First-principles data

## gas-phase dissociative electron attachment e⁻ + SeMe(SMe) → SeMe + SMe⁻
CCSD(T)//ωB97X-D3(BJ) results
remark: not checked against measurements
thermodynamic threshold energy at 0 K: 0.56 eV

## reaction NH* + O* → OH* + N* on Ru(0001)
rev-vdW-DF2 results
remark: this method missed its lab check
barrier height from the separately adsorbed reactants: 1.71 eV

## reaction RhO(cod)* → Rh(cod)* + O* on Rh(211), cod: 1,5-cyclooctadiene
optB88-vdW//rev-vdW-DF2 results
remark: the same calculation in rev-vdW-DF2 missed its lab check
activation energy from the adsorbed reactant: 0.25 eV

## c-diindium trioxide, interstitial silver
r²SCAN results
remark: the spin is unsure; a lower state may be missing
number of unpaired electrons per defect of charge +3: 2
number of unpaired electrons per defect of charge +2: 1
number of unpaired electrons per defect of charge +1: 0.0
m_loc(Ag), q = +3, PAW-sphere projection: 0.49 μB
m_loc(Ag), q = +2, PAW-sphere projection: 0.28 μB